Simulation summary

formula  symmetry  theory  elastic stiffness c33 [GPa]  elastic stiffness c44 [GPa]  Poisson's ratio (Voigt–Reuss–Hill average)  longitudinal sound speed in the polycrystalline material [km s⁻¹]  transverse sound velocity vt of the polycrystalline aggregate [km s⁻¹]  ΘD (elastic) [K]
In6C3N2  R-3m  DFT-r2SCAN  185.3  49.78  0.299  5.182  2.773  361.4
TiGeO4  I41/amd  DFT-PBEsol  383.4  90.67  0.341  8.140  4.002  612.0